Computed values

Co2CaSi2 [I4/mmm] was studied in r2SCAN + Boltzmann transport (remark: this method missed its lab check), where its electrical resistivity due to phonon scattering at 373 K, current along a equals 18.4 uOhm cm, its ρph along the c axis at 373 K equals 11.0 uOhm cm and its directionally averaged electron-phonon resistivity at 373 K equals 15.0 uOhm cm.

NiAs-type BiPt was studied in RPBE + Boltzmann transport (remark: the same calculation in r2SCAN missed its lab check), where its electrical resistivity due to phonon scattering at 373 K, current along a equals 14.1 uOhm cm, its ρph along the c axis at 373 K equals 21.0 uOhm cm and its directionally averaged electron-phonon resistivity at 373 K equals 15.8 uOhm cm.